tetragonal AuFe2Zr3 (P4/mmm, no. 123) was studied in EAM (force field), where its elastic constant C44 equals 63.09 GPa, its VRH Poisson's ratio equals 0.366, its polycrystalline P-wave velocity equals 4.544 km s⁻¹, its polycrystalline transverse sound velocity equals 2.092 km s⁻¹ and its θD from the mean sound velocity equals 269.8 K.